Simulation summary

TbPdSb2 (P4/nmm) by r²SCAN -> V/N 23.6 Å³ per atom
orthorhombic Al<sub>4</sub>CO<sub>4</sub> (Cmc2<sub>1</sub>, no. 36) by HSE -> calculated lowest direct bandgap 5.31 eV
monoclinic GaZnAgTe<sub>3</sub> (Cm, no. 8) by HSE06+D3 -> ΔE<sub>f</sub> -0.36 eV per atom
AgZn2InSe4 (I-42m), temperature: 900, bands: hse06, carriers: electrons, doping: 19 by AMSET without the carriers' screening of phonons (r2SCAN's bands fitted to HSE06's, with spin-orbit coupling) -> relative contribution of polar optical phonons to electron scattering in the pure crystal at 900 K 95 %, polar optical phonon scattering rate of electrons in the pure crystal at 900 K 95.6 per ps, n-type Seebeck coefficient S (10¹⁹ cm⁻³, 900 K, AMSET) -188 uV/K
melilite-type MgSr<sub>2</sub>Si<sub>2</sub>O<sub>7</sub> by AMSET without the carriers' screening of phonons (r2SCAN's bands fitted to HSE06's, with spin-orbit coupling) -> hole mobility at 600 K (AMSET) 0.0 cm²/Vs, maximum p-type power factor at 600 K from AMSET 1.4 μW/(cm K²), S (AMSET, p = 10¹⁹ cm⁻³, T = 600 K) 595 uV/K, p-type zT_max at 600 K for an assumed κ<sub>lat</sub> 0.08, AMSET-calculated p-type mobility at 600 K along the axis with the second-highest mobility 0.0 cm²/Vs, polar optical phonon scattering rate of holes in the pure crystal at 600 K 1272.7 per ps
rhombohedral GaPdBa<sub>2</sub> (R3m, no. 160) by rev-vdW-DF2 -> density 5.04 g/cm3, decomposition energy ΔE<sub>d</sub> (compound minus competing phases) 6 meV per atom, Fermi-level density of states 1.10 per eV per atom
hexagonal Al<sub>4</sub>ZnBa<sub>3</sub> (P6<sub>3</sub>mc, no. 186) by r2SCAN, harmonic -> r2SCAN frequency of the lowest optical mode at Γ (negative values denote imaginary frequencies) 41 cm^-1, highest q = 0 phonon frequency from the analytic part of the r2SCAN dynamical matrix 353 cm^-1, lowest r2SCAN phonon frequency at zone-boundary points q = G/2 (negative if imaginary) 25 cm^-1, most negative vibrational frequency with the r2SCAN meta-GGA (0 if all frequencies are real) 0 cm^-1, maximum phonon energy ħω_max (r²SCAN) 353 cm^-1, r2SCAN phonon frequency averaged over all modes 144 cm^-1
orthorhombic ZnMg<sub>2</sub>SeS<sub>2</sub> (Cmc2<sub>1</sub>, no. 36) by r²SCAN -> elastic shear modulus 23 GPa, E 61 GPa